DFT results

Crystal & Space group & System & Method & Work function Φ [eV] \\
\hline
Sc2HfB6 & P6/mmm & (10-10) surface, 18.8 Å film & HSE12 & 3.77 \\